[RPBE] θ-CuAl2 symmetric tilt grain boundary (112)[1-10] with substitutional Mo on Cu sites, GB solute coverage = 1.21 atoms nm⁻² (remark: not checked against measurements; may include another fault beside the boundary; a lower structure may exist): E_seg at the most stable site vs. the same site type in bulk CuAl2 (negative if bound) = -0.84 eV